1. ZrTe3 (001) [P21/m] on top of KDyS2 (10-14) [R-3m]: r2SCAN+rVV10 (remark: this method failed a lab check: work of separation) work of separation 0.38 J/m²